Q: What does GGA-PBEsol give for TaSbO5 (Pm, no. 6) ((001) in-plane biaxial strain of -4.5%)?
A: The theoretical smallest direct gap is 2.739 eV.

Task: estimate the optB88-vdW result for TaNbS5 (Amm2, no. 38) (at 3 GPa).
Answer: density of states within about 0.2 eV of the Fermi level 0.587 states/eV per atom